Formula; Space group; System; Method; Remark; Result
HfO2(001) (monoclinic, clean surface); -; "C atom (in C6H16NSi; bonded to H, N and 2 C; one of 2 alike) of reacted SiH3(NiPr2) (split into C6H16NSi (on Hf and O) and H (on Hf)), θ = 0.95 nm⁻²"; r2SCAN on r2SCAN+rVV10 geometries; "the surface is metastable, as it has a lower form; other products may be lower"; "Bader atomic charge q(C) in the electronic ground state 0.45 e; C Bader charge (core-hole state, incl. hole charge) -0.72 e; change in adsorbate Bader electron population from the ground state to the core-hole state (overestimates electron transfer) 0.10; range (max − min) of C 1s shifts over like atoms in the initial-state approximation 0.06 eV"
amorphous Ga-Zn oxide (Ga:Zn = 2:1); -; 48 Ga atoms, defect-free, quenched sample 8; LAK on r2SCAN geometries; "such values missed their lab check; a learned potential made the glass"; "site-averaged absolute value of C_Q for ⁷¹Ga (all Ga sites) 15.1 MHz; site-averaged magnitude of the ⁷¹Ga NMR quadrupolar coupling C_Q (38 sites with 4 O in the first coordination shell) 15.8 MHz; site-averaged magnitude of the ⁷¹Ga NMR quadrupolar coupling C_Q (10 sites with 5 O in the first coordination shell) 12.5 MHz"
α-quartz SiO2; P3221; Mg on Si's site next to Mg on Si's site, charge -1, spin 1/2, about C1 symmetry, nucleus: O with 1 Si at 1.56 Å and 1 Mg at 1.88 Å, 2.49 Å from the atom with the most spin; HSE06 hybrid DFT; -; "a_iso(¹⁷O) -14.1 MHz; anisotropic part b of the ¹⁷O hyperfine interaction (A∥ = a_iso + 2b) -6.02 MHz; nuclear quadrupole coupling constant of ¹⁷O -2.24 MHz; quadrupolar asymmetry parameter ηQ 0.20; Voronoi atomic spin population ρ 0.034 electrons; net s-electron spin within the atom's projector augmented-wave sphere 0.002 electrons"
SiHCl3 adsorbed on amorphous Al2O3 with 7.2 F per nm²; -; coverage 0.90 per nm², reacted: split into SiHCl2 (on O) and Cl (on Al), 1 Si-Cl bond opened; RPBE-D3//r2SCAN+rVV10; "not checked against measurements; one small patch, and a learned potential made the glass; the surface is metastable, as it has a lower form; other products may be lower"; ΔE_ads, reactive, from the gas phase (exothermic < 0) -1.09 eV
aqueous cleavage of the Si-N bond of Si(NHSiH3)2(OH)-NHSiH3 (a cluster model of silicon nitride) by H2O2 with its O-O bond intact; -; microsolvated by 3 extra waters, 1 mol/L etchant, associative route, not the most favorable path found; ωB97M-V/SMD//B3LYP-D4; "this method missed its lab check; ωB97M-V's Si-N barriers are far below those from measured etch rates"; largest free energy barrier at 25 °C measured from the reactants or any preceding minimum 98.7 kJ/mol
Ti2CN; I41/amd; Cl trapped at a vacancy of N, Cl next to 6 Ti and 8 C and 4 N, including the vacancy's formation, Cl taken from Cl2 gas, removed N referred to the pure element; PBEsol on rescaled r2SCAN geometries; not checked against measurements; "heat of solution without zero-point correction 3.33 eV; zero-point-corrected dissolution energy (zero-point term from r²SCAN) 3.38 eV"
tin-oxo resist model compound Sn(CH3)(OH)2-OSn(OH)2CH3 undergoing Sn–O cleavage by H3PO4 in aqueous medium; -; extra explicit waters: 3, etchant: 1 M, path: new group binds to the metal first; ωB97M-V/SMD//B3LYP-D4; "this method missed its lab check; includes the metal's uptake of water; the metal may hold too few waters; forms with a further bridge, which can be much lower, were left out"; "Gibbs energy change ΔG for forming the prereaction complex from the separated reactants at 25 °C -42.5 kJ/mol; first transition-state free energy referenced to the reactants at infinite separation (tin–oxygen bond formation, 25 °C) -21.2 kJ/mol; G(intermediate) − G(separated reactants) at 25 °C (bond intact, new non-aqua ligand on the metal) -50.9 kJ/mol; ΔG(separated reactants → product complex) at 25 °C -43.2 kJ/mol"
C diffusion along the Σ5(310)[001] symmetric tilt GB in bcc W; -; -; RPBE; the same calculation in r2SCAN missed its lab check; "Em(C_i) along [001] 1.79 eV; Em(C_i) along [1-30] 1.83 eV"